First-principles data

| Formula | Space group | System | Theory | Remark | Result |
|---|---|---|---|---|---|
| Ga4Mn2Y | #139 | - | PET-OMat-S (machine-learned potential) | - | elastic modulus C11 145.5 GPa; elastic modulus C12 61.14 GPa; elastic modulus C13 -23.33 GPa; elastic modulus C33 -8.10 GPa; elastic modulus C44 42.64 GPa |
| ordered HfSiTe0.5S0.5 | #99 | - | LDA | doubtful: it includes the strain energy of another functional's geometry | excess enthalpy over a mechanical mixture of P4/nmm HfSiS and P4/nmm HfSiTe 37.24 meV/atom |
| Ta2Mo2Se7Te | Pm | neutral Se-on-Mo antisite (next to 6 Se), 24-atom cell | rVV10 | - | DOS near E_F (about ±0.4 eV) 0.551 states/eV per atom |
| ordered Hf0.5Ti0.5VO4(100) | #65 | thickness t = 9.7 Å | HSE06 | - | VBM depth below vacuum 7.6 eV |
| SnIn2ZnSb4(100) | #121 | thickness t = 9.6 Å | r²SCAN | - | VBM depth below vacuum 5.0 eV |
| GaNbF6 | - | film, in (001) orientation,, film thickness ~13 Å, plane indexed on the ordered lattice | GGA-PBEsol | - | a-axis lattice constant 6.346 angstrom; average nearest-neighbour interatomic distance 1.970 angstrom; distance between the outermost atomic planes 12.53 angstrom |
| Co6HfSi6(10-11) | #191 | thickness t = 11.0 Å | GGA-PBEsol | - | surface energy 2.3 J m⁻² |
| IrNiKCl6 | #149 | point defect V_Cl (q = 0), 27-atom simulation cell | r²SCAN | - | calculated gap between the highest occupied and lowest unoccupied levels 0.831 eV |
| RuRbF6(11-20) | #166 | thickness t = 11.7 Å | GGA-PBEsol | - | VBM depth below vacuum 7.6 eV |
| In2PdIrBa | #67 | point defect Pb_In (5-fold site), 1-in-12 replacement | r²SCAN | - | a-axis lattice constant 6.736 angstrom; unit-cell edge length b 6.729 angstrom; c-axis length 10.69 angstrom; average distance from the impurity site to the 5 nearest atoms 2.778 angstrom; volume change per atom 0.514 % |
| Sn2HgBi2 | P-1 | (100) surface, 8.8 Å film | GGA-PBEsol | - | average nearest-neighbour interatomic distance 3.074 angstrom; separation of the film's two opposite outermost atomic planes 7.584 angstrom; shortest nearest-neighbor distance 3.027 angstrom |
| Al6AsP5 | Cm | Ge substituting for P (site 2 of 3), 1 in 15 | r²SCAN | - | a-axis lattice constant 6.773 angstrom; unit-cell edge length b 11.70 angstrom; c-axis length 6.785 angstrom; average distance from the impurity site to the 4 nearest atoms 2.444 angstrom; volume change per atom 0.896 % |
| HgAu4Hf | #12 | - | BEEF-vdW | doubtful: it relaxed to a cell whose proportions differ from the given one's by over 8% | DOS near E_F (about ±0.4 eV) 0.351 states/eV per atom |
| Tl5F3Br2 | #12 | point defect O_F (4-fold site), 1-in-9 replacement | LDA | doubtful: it includes the strain energy of another functional's geometry | substitution energy E_sub 2.8 eV |
| ordered Cd0.5Hg0.5Ge0.5Si0.5P2 | #82 | - | GGA-PBEsol | doubtful | effective mass of electrons 0.17 m₀ |
| Ag2Ta5Hf | #115 | - | HSE06 | - | DOS near E_F (about ±0.4 eV) 0.830 states/eV per atom |
| Al6CuRu3(010) | #38 | thickness t = 4.3 Å | HSE06 | doubtful | DOS near E_F (about ±0.2 eV) 0.339 states/eV per atom |
| Cu4CaAs2 | #136 | - | r²SCAN | - | E_form -0.4 eV/atom |
| orthorhombic NbKO3 | - | point defect Mo_Nb, 1-in-6 replacement | PET-OMAD-S (machine-learned potential) | - | substitution energy E_sub 2.7 eV |
| Mg3CuAl3Ge2 | P-62m | (10-10) surface, 5.8 Å film | HSE06 | - | calculated band gap 0.0 eV |
| ordered LaPd2In0.5Al0.5(10-10) | #164 | thickness t = 7.8 Å | r²SCAN | - | vacuum work function 3.3 eV |
| B1 GaN | - | point defect Nb_Ga, 1-in-27 replacement | r²SCAN | - | a-axis lattice constant 4.244 angstrom; average distance from the impurity site to the 6 nearest atoms 2.142 angstrom; volume change per atom 1.972 % |
| Rb2CaCdF6 | Fm-3m | neutral Cd vacancy, 40-atom cell | HSE06 | - | calculated width of the largest electronic gap close to E_F 4.966 eV; calculated gap between the highest occupied and lowest unoccupied levels 1.422 eV; total magnetic moment per cell 2 μ_B; maximum local spin moment 0.302 μ_B |
| Ti2Fe | I4/mmm | (110) surface, 12.5 Å film | rev-vdW-DF2 | - | calculated band gap 0.0 eV |
| Sr6Pt2Au | P-31m | (11-20) surface, 11.1 Å film | r²SCAN | - | surface energy 0.6 J m⁻² |
| 6H-perovskite Ru2LaBa3O9 | - | - | PBEsol+DMFT | - | maximum PM-phase persistent d-shell moment 1.344 μ_B; largest unscreened (instantaneous) d-shell local moment 1.953 μ_B |
| ZnAuMgBa(11-20) | #160 | thickness t = 4.7 Å | r2SCAN+SOC | - | surface energy 0.7 J m⁻² |
| YScInAl | F-43m | - | rev-vdW-DF2 | - | DOS near E_F (about ±0.4 eV) 0.590 states/eV per atom |
| MoVTa | - | film, in (100) orientation,, ~8 Å thick, indexed on the ordered crystal's axes, outermost V replaced by Cr | rMS-RPBEl | - | magnetic moment 0.4 μB/atom |
| ordered Hf2Zr0.5Ti0.5N | #12 | - | PBEsol+DMFT | - | maximum PM-phase persistent d-shell moment 0.136 μ_B; largest unscreened (instantaneous) d-shell local moment 1.542 μ_B; quasiparticle mass renormalization 1.061 |
| ZnAu3Y4(110) | #123 | thickness t = 7.5 Å | r²SCAN | - | average nearest-neighbour interatomic distance 3.008 angstrom; separation of the film's two opposite outermost atomic planes 5.078 angstrom; shortest nearest-neighbor distance 2.918 angstrom |
| rorisite (CaFCl) | P4/nmm | neutral F vacancy, 48-atom cell, from the pure elements | r²SCAN | - | energy of formation 6.9 eV |